When rock-salt gallium(II) telluride (-3% [111] uniaxial strain) is calculated with LDA, the lowest ω_opt(Γ) (< 0 if imaginary) is 92.61 cm⁻¹.

We ran PBEsol on Sc2GaAlN4 (space group I-4) and found that its directionally averaged long-wavelength refractive index is 2.497 and its double refraction (ne − no) is -0.024.

We ran r2SCAN on ZnPd2Zr (space group P63/mmc) and found that its formation energy per atom is -0.69 eV per atom.

We ran MACE-MPA-0 (machine-learned potential) on AlB2-type chromium diboride (+2.25% biaxial strain parallel to (11-20), zero out-of-plane strain) and found that its lowest ω_opt(Γ) (< 0 if imaginary) is 334.2 cm⁻¹.

We ran optB88-vdW on CdKSbI5Br (space group P1) and found that its formation energy per atom is -1.07 eV per atom.

When SnAlTe3 (space group P-31m) is calculated with rVV10, the bulk elastic modulus is 27 GPa.

When Sc2Nb2SnGe (space group Imma) is calculated with PET-OMAD-S (machine-learned potential) (remark: doubtful: the cell and its end members may not have kept one structure), the ΔH_mix relative to ScNbGe (P4/nmm) and ScNbSn (P4/nmm) is 22.38 meV/atom.

When ordered AuBr0.5I0.5 (space group P42cm) is calculated with LDA, the volume per atom is 27.1 A^3/atom.

When K2NaI3 (space group I4/mmm) is calculated with LDA, the lowest ω_opt(Γ) (< 0 if imaginary) is 22.79 cm⁻¹.

We ran TASK on CuYMgP2 (space group P3m1) and found that its average electron effective mass is 0.46 m₀.

We ran PBEsol on Zn2GeSiN4 (space group I-42m) and found that its θD from the mean sound velocity is 659.6 K.

When NbTaAl2O8 (space group Immm) is calculated with PBEsol, the volume per atom is 10.3 A^3/atom.

We ran r2SCAN on Sc2C3N6 (space group C2/m) and found that its average electron effective mass is 0.85 m₀.

When Ca2PbS3 (space group P-3m1) is calculated with PBEsol (remark: doubtful), the lowest ω_opt(Γ) (< 0 if imaginary) is 63.17 cm⁻¹.

When Ga2PtRu (space group P4/mmm) is calculated with MS1, the volume per atom is 13.8 A^3/atom.

When HfTi5Mo2Ga4 (space group C2/m) is calculated with vdW-DF2, the DOS within ~0.4 eV of EF is 0.629 states/eV per atom.

When InAl3Sb2P2 (space group P3m1) (+1.5% uniaxial strain along [1-100]) is calculated with DD-RSH-CAM, the calculated lowest direct bandgap is 0.677 eV.

When SnAgCuY2 (space group Pm) is calculated with LDA, the DOS within ~0.4 eV of EF is 0.672 states/eV per atom.

When PtSnHfSe6 (space group R3) is calculated with r2SCAN+D3(BJ), the unit-cell parameter a is 6.474 Å, the cell parameter along the c axis is 18.48 Å, the theoretical density is 7.176 g/cm3, the mean NN distance is 2.567 Å, the shortest Hf nearest-neighbour distance is 2.682 Å and the first-shell Hf bond distance (max.) is 2.692 Å.

When CaYB2O6 (space group R-3) (on the lattice of BaYB2O6) is calculated with PBEsol (remark: doubtful: the average over energy may be far from the value at the Fermi level itself, and can even change the other way), the DOS within ~0.2 eV of EF is 0.789 states/eV per atom.

We ran HSE06 on ScNaS2 (space group R-3m) and found that its volume per atom is 20.1 A^3/atom.

We ran r2SCAN on MgTiF6 (magnesium fluorotitanate) (space group Fm-3m) (fixed MgZrF6 cell) (remark: without LO-TO splitting) and found that its maximum zone-center phonon frequency (no LO-TO splitting) is 597 cm⁻¹.

When PtCuF6 (space group R-3) is calculated with LDA+SOC, the DOS within ~0.2 eV of EF is 0.683 states/eV per atom, the maximum local spin moment is 0.618 μB and the maximum absolute site-resolved orbital moment m_orb is 0.068 μB.

When Mg3CaGe8 (space group R-3m) is calculated with MACE-MPA-0 (machine-learned potential), the isotropic shear modulus μ (Hill approximation) is 21.47 GPa, the Hill-averaged Young's modulus is 56.66 GPa, the elastic modulus C11 is 80.96 GPa, the elastic modulus C12 is 30.84 GPa, the elastic modulus C13 is 39.97 GPa and the elastic modulus C33 is 89.34 GPa.

We ran r2SCAN on Tl2SeI4 (space group I4/mmm) and found that its volume per atom is 42.4 A^3/atom.

When SiO2 (silicon dioxide) (space group Pna21) is calculated with r2SCAN+D3(BJ) (remark: doubtful: it includes the strain energy of another functional's geometry), the formation energy per atom is -3.06 eV per atom. Measurements on SiO2 (alpha quartz, P3121) find a formation enthalpy of -910.94 kJ/mol.

We ran SevenNet-0 (machine-learned potential) on YBaBS4 (space group C2/m) and found that its volume per atom is 23.4 A^3/atom.

When PtRu4Hf (space group F-43m) is calculated with HSE06 (remark: without LO-TO splitting), the maximum zone-center phonon frequency (no LO-TO splitting) is 280 cm⁻¹.

When Al2GaScN4 (space group Cmmm) is calculated with r2SCAN+rVV10, the directional harmonic mean hole mass ⟨1/mh*⟩⁻¹ is 0.599 m₀.

When Ni3S (space group Cmcm) is calculated with PBEsol, the θD from the mean sound velocity is 418.6 K.

When BaAs2Bi (space group C2/m) is calculated with PET-OMAD-S (machine-learned potential), the volume per atom is 30.5 A^3/atom.

When CdAgKSeS (space group P-1) is calculated with PET-MAD-S 1.6 (machine-learned potential), the formation energy per atom is -0.82 eV per atom.